First-principles data

| compound | space group | case | method | remark | result |
|---|---|---|---|---|---|
| W$_{6}$MoSn | Pm$\bar{3}$, No. 200 | - | PBEsol | - | density of states within about 0.2 eV of the Fermi level 0.628 states/eV per atom; shear modulus (Hill average) 104.4 GPa; Young's modulus (Hill average) 278.6 GPa; elastic constant C11 531.0 GPa; elastic constant C12 153.2 GPa; elastic constant C44 68.65 GPa |
| SrYAl$_{3}$Ga | R3m, No. 160 | - | SevenNet-l3i5 (machine-learned potential) | - | shear modulus (Hill average) 23.88 GPa; Young's modulus (Hill average) 63.77 GPa; highest zone-centre vibration of the computed cell 294.1 cm⁻¹; energy of mixing from SrYAl4 and SrYGa4 in the F-43m structure -11.11 meV/atom; Poisson's ratio (Hill average) 0.335; longitudinal speed of sound in a polycrystal 4.798 km/s |
| LiNa$_{2}$BiBr$_{6}$ | R3, No. 146 | - | r2SCAN+D3(BJ)-ATM | - | formation energy -1.6 eV/atom |
| K2HgTe2 | I4/mmm | - | r2SCAN | - | onset of strong absorption (10 per μm) 3.127 eV; reflectance at 589 nm 16.23 %; refractive index at 589 nm 2.349; extinction coefficient at 589 nm 0.025; refractive index at 193 nm 1.799; extinction coefficient at 193 nm 1.505 |
| CsK$_{2}$AsO$_{4}$ | I$\bar{4}$2m, No. 121 | - | LDA | - | bulk modulus 43 GPa |
| CdF$_{2}$ | P4$_{2}$/mnm, No. 136 | - | PBEsol | - | highest zone-centre vibration of the computed cell 449.9 cm⁻¹ |
| Al$_{3}$Y | Pm$\bar{3}$m, No. 221 | cell parameters taken from Mg$_{3}$Y | rev-vdW-DF2 | doubtful | mean Fermi velocity 5.477 10⁵ m/s |
| As$_{4}$Se$_{3}$ | R$\bar{3}$m, No. 166 | at 6 gigapascals | rVV10 | without LO-TO splitting | highest zone-center phonon frequency 262 cm-1 |